Formula & Symmetry & System & Method & Result \\
\hline
barium nickel fluoride Ba$_2$NiF$_6$ & P$\bar{3}$m1 & (10$\bar{1}$0) surface, 9.9-Å-thick slab & r²SCAN+rVV10 & ionization energy 4.16 eV \\
scandium zinc oxide Sc$_2$Zn$_2$O$_5$ & R3m & neutral Zn antisite on the Sc site (ZnSc) (5-fold site), 36-atom host supercell & RS-DDH & theoretical largest eigenvalue gap in the neighborhood of the Fermi level 3.551 eV; theoretical HOMO-LUMO gap 0.922 eV; cell spin magnetic moment 1 Bohr magnetons; largest on-site spin moment 0.440 Bohr magnetons \\
Hg3SeTe2 & Imm2 & (010) surface, 6.8 Å film & Stillinger-Weber (force field) & surface energy 0.44 J m⁻² \\
K3WS4 & I-43m & - & HSE06 & electronic density of states near the Fermi level (within about 0.4 eV) 0.509 states/eV per atom \\